Calculated properties

When an In atom (neighbours O at 2.10, 2.12, 2.22, 2.29 and 2.33 Å; H at 1.90 Å; nearest metal In at 3.25 Å; 1.9 Å from the defect) at interstitial H (charge -1; as H on metal; nearest metals In at 1.9 Å, In at 2.0 Å, Zn at 2.7 Å, Ga at 2.9 Å and In at 3.4 Å) in In-Ga-Zn oxide (amorphous, 3:1:1 metal atomic ratio) is calculated with HSE06 on r2SCAN geometries (remark: such values missed their lab check, which had only other elements; a learned potential made the glass; usually not the lowest form at this charge), the quadrupole coupling constant C_Q of ¹¹⁵In is 303 MHz and the EFG tensor asymmetry is 0.66.
We ran HSE06 on r2SCAN geometries on an In atom (neighbours O at 2.02, 2.03, 2.06 and 2.14 Å; nearest metal In at 3.22 Å; 2.37 Å from the defect) at an O vacancy (charge +2; the missing O was bonded to 4 In; nearest metals In at 2.2 Å, In at 2.4 Å, In at 2.5 Å, In at 2.5 Å and In at 3.0 Å) in In-Ga-Zn oxide (amorphous, 3:2:1 metal atomic ratio) (remark: such values missed their lab check, which had only other elements; a learned potential made the glass) and found that its quadrupole coupling constant C_Q of ¹¹⁵In is 330 MHz and its EFG tensor asymmetry is 0.87.
When an In atom (bonded to 6 O; 3.74 Å from the defect) at an O vacancy holding two H (charge 0; as two H on metals; the missing O was bonded to 1 In and 2 Ga; nearest metals Ga at 2.0 Å, In at 2.0 Å, Ga at 2.4 Å, Ga at 3.0 Å and Ga at 3.2 Å) in amorphous In-Ga-O with In:Ga = 1:5 is calculated with DFT-r2SCAN (remark: such values missed their lab check, which had only other elements; a learned potential made the glass; the sign means little, as η is near 1), the quadrupole coupling constant C_Q of ¹¹⁵In is 225 MHz and the EFG tensor asymmetry is 0.95.
When an In atom (bonded to 5 O; to 6 O without the defect; 2.74 Å from the defect) at an O vacancy holding one H (charge +1; as H on metal; the missing O was bonded to 4 In and 1 Zn; nearest metals Zn at 2.1 Å, In at 2.3 Å, In at 2.3 Å, In at 2.5 Å and In at 2.7 Å) in amorphous In-Zn-O with In:Zn = 2:1 is calculated with LAK on r2SCAN geometries (remark: such values missed their lab check, which had only other elements; a learned potential made the glass), the quadrupole coupling constant C_Q of ¹¹⁵In is 238 MHz.
We ran HSE06 on r2SCAN geometries on an In atom (bonded to 6 O; 3.78 Å from the defect) at interstitial H (charge -1; as a hydroxyl; nearest metals In at 2.4 Å, Zn at 2.5 Å, Zn at 2.5 Å, In at 2.6 Å and Zn at 3.4 Å) in amorphous In-Zn-O with In:Zn = 1:2 (remark: such values missed their lab check, which had only other elements; a learned potential made the glass; it may ionize in a larger cell; metals trap two of the electrons, and in HSE06 such forms are almost never as stable as charge +1) and found that its quadrupole coupling constant C_Q of ¹¹⁵In is 174 MHz.
When an In atom (bonded to 6 O; 2.64 Å from the defect) at an O vacancy holding two H (charge +2; as one H on metal and a hydroxyl; the missing O was bonded to 2 In and 1 Ga; nearest metals Ga at 1.8 Å, In at 2.3 Å, In at 2.9 Å, In at 3.7 Å and Ga at 3.7 Å) in amorphous In-Ga oxide (In:Ga = 1:1) is calculated with DFT-r2SCAN (remark: such values missed their lab check, which had only other elements; a learned potential made the glass), the quadrupole coupling constant C_Q of ¹¹⁵In is -212 MHz and the EFG tensor asymmetry is 0.66.
We ran HSE06 on r2SCAN geometries on an In atom (bonded to 5 O; 3.74 Å from the defect) at interstitial H (charge -1; as a hydroxyl; nearest metals Zn at 2.4 Å, Zn at 2.5 Å, In at 2.7 Å, In at 2.9 Å and In at 3.0 Å) in In-Ga-Zn oxide (amorphous, 2:1:2 metal atomic ratio) (remark: such values missed their lab check, which had only other elements; a learned potential made the glass; it may ionize in a larger cell; metals trap two of the electrons, and in HSE06 such forms are almost never as stable as charge +1; includes a lasting rearrangement of the glass) and found that its quadrupole coupling constant C_Q of ¹¹⁵In is 261 MHz.
When an In atom (bonded to 5 O; 3.47 Å from the defect) at an O vacancy (charge 0; the missing O was bonded to 4 In; nearest metals In at 1.7 Å, In at 2.3 Å, In at 2.6 Å, In at 2.7 Å and Ga at 2.9 Å) in amorphous In-Ga-O with In:Ga = 3:1 is calculated with HSE06 on r2SCAN geometries (remark: such values missed their lab check, which had only other elements; a learned potential made the glass; it may ionize in a larger cell), the quadrupole coupling constant C_Q of ¹¹⁵In is -166 MHz.
We ran LAK on r2SCAN geometries on an In atom (with a share of the trapped electrons; neighbours O at 2.12, 2.25, 2.26 and 2.37 Å; nearest metal Ga at 2.51 Å; 3.59 Å from the defect) at interstitial H (charge -1; as a hydroxyl; nearest metals Zn at 2.3 Å, Zn at 2.4 Å, In at 2.6 Å, Ga at 2.6 Å and Ga at 2.7 Å) in In-Ga-Zn oxide (amorphous, 2:3:1 metal atomic ratio) (remark: such values missed their lab check, which had only other elements; a learned potential made the glass; metals trap two of the electrons, and in HSE06 such forms are almost never as stable as charge +1; includes a lasting rearrangement of the glass) and found that its quadrupole coupling constant C_Q of ¹¹⁵In is -512 MHz and its EFG tensor asymmetry is 0.66.
We ran DFT-r2SCAN on an In atom (bonded to 5 O; 3.64 Å from the defect) at an O vacancy (charge +2; the missing O was bonded to 2 In and 1 Ga; nearest metals Ga at 2.1 Å, In at 2.3 Å, In at 2.4 Å, In at 3.4 Å and In at 3.6 Å) in amorphous In-Ga oxide (In:Ga = 2:1) (remark: such values missed their lab check, which had only other elements; a learned potential made the glass) and found that its quadrupole coupling constant C_Q of ¹¹⁵In is -271 MHz and its EFG tensor asymmetry is 0.79.
When an In atom (bonded to 6 O at 2.15 to 2.28 Å) in In-Ga-Zn oxide (amorphous, 1:4:1 metal atomic ratio) (defect-free, quenched sample 4) is calculated with DFT-r2SCAN (remark: such values missed their lab check, which had only other elements; a learned potential made the glass), the quadrupole coupling constant C_Q of ¹¹⁵In is 72 MHz and the EFG tensor asymmetry is 0.71.
When an In atom (bonded to 6 O; 3.26 Å from the defect) at interstitial H (charge -1; as a hydroxyl; nearest metals Zn at 2.5 Å, In at 2.7 Å, In at 2.9 Å, In at 2.9 Å and In at 3.1 Å) in amorphous In-Zn oxide (In:Zn = 5:1) is calculated with LAK on r2SCAN geometries (remark: such values missed their lab check, which had only other elements; a learned potential made the glass; it may ionize in a larger cell; metals trap two of the electrons, and in HSE06 such forms are almost never as stable as charge +1; includes a lasting rearrangement of the glass), the quadrupole coupling constant C_Q of ¹¹⁵In is -213 MHz.
We ran LAK on r2SCAN geometries on an In atom (bonded to 5 O; 3.27 Å from the defect) at interstitial H (charge -1; as H on metal; nearest metals Zn at 1.6 Å, In at 2.0 Å, In at 3.3 Å, In at 3.3 Å and Zn at 3.4 Å) in amorphous In-Ga-Zn oxide (In:Ga:Zn = 5:1:6) (remark: such values missed their lab check, which had only other elements; a learned potential made the glass; usually not the lowest form at this charge) and found that its quadrupole coupling constant C_Q of ¹¹⁵In is -202 MHz.
When an In atom (bonded to 5 O; to 4 O without the defect; 2.91 Å from the defect) at interstitial H (charge -1; as a hydroxyl; nearest metals Zn at 2.4 Å, Zn at 2.4 Å, In at 2.6 Å, Zn at 2.7 Å and In at 2.9 Å) in amorphous In-Zn oxide (In:Zn = 1:5) is calculated with HSE06 on r2SCAN geometries (remark: such values missed their lab check, which had only other elements; a learned potential made the glass; it may ionize in a larger cell; metals trap two of the electrons, and in HSE06 such forms are almost never as stable as charge +1; the sign means little, as η is near 1), the quadrupole coupling constant C_Q of ¹¹⁵In is 259 MHz.
When an In atom (bonded to 6 O at 2.13 to 2.32 Å) in In₂O₃ (amorphous) (defect-free, quenched sample 6) is calculated with DFT-r2SCAN (remark: such values missed their lab check, which had only other elements; a learned potential made the glass), the quadrupole coupling constant C_Q of ¹¹⁵In is 98 MHz and the EFG tensor asymmetry is 0.67.
We ran HSE06 on r2SCAN geometries on an In atom (bonded to 6 O; 2.83 Å from the defect) at interstitial H (charge -1; as H on metal; nearest metals Ga at 1.8 Å, In at 1.9 Å, Ga at 2.6 Å, In at 2.8 Å and Zn at 3.5 Å) in melt-quenched amorphous InGaZnO₄ (quench rate 3 K/ps) (remark: such values missed their lab check, which had only other elements; a learned potential made the glass; usually not the lowest form at this charge; includes a lasting rearrangement of the glass) and found that its quadrupole coupling constant C_Q of ¹¹⁵In is -310 MHz.
We ran DFT-r2SCAN on an In atom (bonded to 4 O; to 5 O without the defect; 2.61 Å from the defect) at an O vacancy (charge 0; the missing O was bonded to 2 In and 1 Ga; nearest metals In at 1.7 Å, Ga at 1.8 Å, In at 2.6 Å, Zn at 3.7 Å and Ga at 3.8 Å) in In-Ga-Zn oxide (amorphous, 10:1:1 metal atomic ratio) (remark: such values missed their lab check, which had only other elements; a learned potential made the glass) and found that its quadrupole coupling constant C_Q of ¹¹⁵In is -310 MHz and its EFG tensor asymmetry is 0.76.
We ran HSE06 on r2SCAN geometries on an In atom (bonded to 4 O and 1 H; to 5 O without the defect; 1.80 Å from the defect) at an O vacancy holding two H (charge 0; as two H on metals; the missing O was bonded to 1 In, 1 Ga and 1 Zn; nearest metals Zn at 1.8 Å, Ga at 2.1 Å, In at 2.6 Å, Ga at 3.1 Å and Ga at 3.2 Å) in In-Ga-Zn oxide (amorphous, 1:2:1 metal atomic ratio) (remark: such values missed their lab check, which had only other elements; a learned potential made the glass) and found that its quadrupole coupling constant C_Q of ¹¹⁵In is -246 MHz.
When an In atom (bonded to 5 O; 3.46 Å from the defect) at interstitial H (charge -1; as H on metal; nearest metals Zn at 1.6 Å, In at 2.4 Å, Ga at 2.9 Å, In at 3.0 Å and In at 3.0 Å) in In-Ga-Zn oxide (amorphous, 4:1:1 metal atomic ratio) is calculated with HSE06 on r2SCAN geometries (remark: such values missed their lab check, which had only other elements; a learned potential made the glass; usually not the lowest form at this charge), the quadrupole coupling constant C_Q of ¹¹⁵In is -221 MHz.
We ran HSE06 on r2SCAN geometries on an In atom (bonded to 5 O at 2.07 to 2.24 Å) in In-Ga-Zn oxide (amorphous, 2:1:3 metal atomic ratio) (defect-free, quenched sample 4) (remark: such values missed their lab check, which had only other elements; a learned potential made the glass) and found that its quadrupole coupling constant C_Q of ¹¹⁵In is 255 MHz.
We ran HSE06 on r2SCAN geometries on an In atom (bonded to 5 O; 2.68 Å from the defect) at interstitial H (charge -1; as H on metal; nearest metals Zn at 1.7 Å, In at 1.9 Å, In at 2.7 Å, In at 3.3 Å and Ga at 3.3 Å) in In-Ga-Zn oxide (amorphous, 5:1:3 metal atomic ratio) (remark: such values missed their lab check, which had only other elements; a learned potential made the glass; usually not the lowest form at this charge) and found that its quadrupole coupling constant C_Q of ¹¹⁵In is 280 MHz.
We ran LAK on r2SCAN geometries on an In atom (bonded to 4 O; 3.73 Å from the defect) at interstitial H (charge -1; as H on metal; nearest metals In at 1.8 Å, In at 2.7 Å, Zn at 2.9 Å, In at 2.9 Å and Zn at 3.5 Å) in amorphous In-Zn-O with In:Zn = 1:1 (remark: such values missed their lab check, which had only other elements; a learned potential made the glass; the structure isn't a minimum in HSE06; usually not the lowest form at this charge) and found that its quadrupole coupling constant C_Q of ¹¹⁵In is 306 MHz.
When an In atom (bonded to 5 O; 3.47 Å from the defect) at interstitial H (charge -1; as H on metal; nearest metals In at 1.8 Å, Ga at 1.9 Å, Ga at 2.7 Å, Ga at 3.2 Å and In at 3.2 Å) in In-Ga-Zn oxide (amorphous, 2:1:1 metal atomic ratio) is calculated with LAK on r2SCAN geometries (remark: such values missed their lab check, which had only other elements; a learned potential made the glass; the structure isn't a minimum in HSE06; usually not the lowest form at this charge; includes a lasting rearrangement of the glass), the quadrupole coupling constant C_Q of ¹¹⁵In is -179 MHz.
We ran HSE06 on r2SCAN geometries on an In atom (bonded to 5 O; 3.29 Å from the defect) at interstitial H (charge +1; as a hydroxyl; nearest metals Ga at 2.4 Å, In at 2.5 Å, In at 2.5 Å, Zn at 2.7 Å and Ga at 2.9 Å) in amorphous In-Ga-Zn oxide (In:Ga:Zn = 1:3:2) (remark: such values missed their lab check, which had only other elements; a learned potential made the glass) and found that its quadrupole coupling constant C_Q of ¹¹⁵In is 273 MHz.